Computed values

Within r²SCAN on HSE06 geometries, a silicon substitutional on aluminum neighboring a germanium substitutional on aluminum in wurtzite aluminium nitride [P63mc, No. 186] (q = -1, S = 1/2, approximate Cs symmetry) (remark: this charge is never the stable one) is found to have a net unpaired spin on all aluminum atoms combined of 0.21 electrons, a net unpaired spin on all germanium atoms combined of 0.44 electrons, a net unpaired spin on all nitrogen atoms combined of 0.34 electrons and a net unpaired spin on all silicon atoms combined of 0.01 electrons.